{"formula": "ScPdAgZn", "sg": "F4̄3m, no. 216", "xc": "DFT (r2SCAN)", "ω_p [eV]": 6.05, "RMS Fermi velocity [×10⁵ m/s]": 6.82, "ρ·λ [×10⁻¹⁶ Ω m²]": 9.42}
{"formula": "tetragonal tungsten bronze K₂CeNb₅O₁₅", "xc": "r2SCAN+U shifted to the HSE06 gap", "calculated blueshift of the absorption onset from the bandgap [eV]": 0.76, "direct absorption onset at α = 10 μm⁻¹ [eV]": 4.74, "589 nm absorption coefficient due to k-conserving transitions [per μm]": 0.34, "limiting efficiency of a 0.5-micrometre-thick solar cell based on the direct absorption spectrum [%]": 8.8}
{"formula": "Cs₂CaPuO₆", "sg": "Fm3̄m, no. 225", "xc": "r2SCAN + spin-orbit coupling", "VB spin splitting [meV]": 0.00, "spin-splitting parameter α of the valence band [eV Å]": 0.00, "spin splitting of the conduction band [meV]": 0.00, "conduction band spin splitting parameter α_c [eV Å]": 0.00}
{"formula": "C₁₈H₁₈Cl₂O", "sg": "P1̄, no. 2", "xc": "r2SCAN+rVV10", "energy offset between the first and second valence bands [eV]": 0.14}
{"formula": "Hf₂ZrSn", "sg": "P4/mmm, no. 123", "xc": "DFT (r2SCAN)", "DOS(E_F) (with SOC) [per eV per atom]": 0.77}
{"formula": "NaAg₂GaF₆", "sg": "P2₁/c, no. 14", "xc": "DFT (r2SCAN)", "electron effective mass along a direction 9° from [100] [m₀]": 0.49, "conduction-band effective mass along b [m₀]": 0.50, "m_e* at 9° from the ab-plane normal [m₀]": 0.51}
{"formula": "Bi2OSF2", "sg": "Pmc21", "xc": "hybrid DFT (HSE06)", "calculated direct gap E_g^dir [eV]": 3.38, "calculated E_g^SOC [eV]": 2.83, "calculated direct band gap with SOC [eV]": 2.89}
{"formula": "Zr₂Ir₅Ga", "sg": "Pbam, no. 55", "xc": "DFT (r2SCAN)", "ratio of absorption cross-section to particle volume for a small sphere suspended in water at wavelengths of 400 to 700 nm [μm²/μm³]": 7.0, "ratio of absorption cross-section to particle volume for a small sphere suspended in water at wavelengths of 700 to 1350 nm [μm²/μm³]": 3.7}
{"formula": "ZrRu₄Ga₃", "sg": "R3̄m, no. 166", "xc": "DFT (r2SCAN)", "mean Bader charge on zirconium atoms [e]": 1.63, "mean Bader charge on ruthenium atoms [e]": -0.70, "mean Bader charge on gallium atoms [e]": 0.39}
{"formula": "YZr₅N₄", "sg": "C2/m, no. 12", "xc": "DFT (r2SCAN)", "mean Y Bader volume [Å3]": 12.3, "mean Zr Bader volume [Å3]": 17.3, "mean N Bader volume [Å3]": 13.2}
{"formula": "antiperovskite Li₃HSe", "xc": "DFT (r2SCAN)", "calculated band gap [eV]": 4.23}
{"formula": "C11H16N6O6", "sg": "P-1", "xc": "r2SCAN+rVV10", "electron effective mass m* [m₀]": 12.00}
{"formula": "Ba₃ZnRu₂O₉", "sg": "P3̄m1, no. 164", "xc": "DFT (r2SCAN)", "bulk modulus K [GPa]": 150}
{"formula": "Y₂Pd₆Ge", "sg": "P3̄m1, no. 164", "xc": "DFT (r2SCAN)", "electric field gradient (EFG) V_zz at yttrium nuclei [×10²¹ V/m²]": 0.07, "EFG asymmetry (Y)": 0.00, "electric field gradient (EFG) V_zz at palladium nuclei [×10²¹ V/m²]": -9.05, "EFG asymmetry (Pd)": 0.34, "absolute value of eQV_zz/h at the palladium nucleus [MHz]": 144, "frequency of the uppermost Pd NQR line [MHz]": 42.4}
{"formula": "Tl₃Sc₃PaS₈", "sg": "R3̄m, no. 166", "xc": "r2SCAN+rVV10", "nearest-neighbour Sc–S distance [Å]": 2.60, "nearest-neighbour Pa–S distance [Å]": 2.71, "nearest-neighbour Tl–S distance [Å]": 3.20}
{"formula": "CsNbS3", "sg": "P21/m", "xc": "r2SCAN+rVV10", "atomic volume [Å³ per atom]": 28.8}